Formula  Space group  System  Method  Mean IS (vs. InSb) [mm/s]
InSbSe  Cm  121Sb Mössbauer spectrum  r2SCAN+rVV10  -2.27
BaIrSb2  Cmcm  Sb-121 Mossbauer data  r2SCAN+rVV10  0.47
FeRuSb4  P2/m  Sb-121 Mossbauer data  r²SCAN  -0.27
Ba3Rh4Sb4  Immm  121Sb Mössbauer spectrum  r2SCAN+rVV10  1.20
RuSb2Sr  P4/nmm  Sb-121 Mossbauer data  r2SCAN+rVV10  0.04
CuSb2Sm  P4/nmm  Sb-121 Mossbauer data  r²SCAN  0.20
O24Sb3V7  P1  Sb-121 Mossbauer data  r²SCAN  9.05
O24P6Sb3Ti  R3  Sb-121 Mossbauer data  r²SCAN  5.53
AlSb9Sr11  Iba2  Sb-121 Mossbauer data  r2SCAN+rVV10  1.00
K2MgSb2Sr  Pmc21  Sb-121 Mossbauer data  r2SCAN+rVV10  1.34
AsSb4Sn5  I4/mmm  Sb-121 Mossbauer data  r2SCAN+rVV10  -1.30
Ca11Sb9Sn  Iba2  Sb-121 Mossbauer data  r2SCAN+rVV10  0.76
Sb5Sn4Zn  R3m  Sb-121 Mossbauer data  r2SCAN+rVV10  -0.99
CaRh6Sb4  P-6m2  Sb-121 Mossbauer data  r²SCAN  2.07
Bi3Sb3Y8  C2  Sb-121 Mossbauer data  r2SCAN+rVV10  1.67
Pd3PtSb2  Cmc21  Sb-121 Mossbauer data  r²SCAN  1.36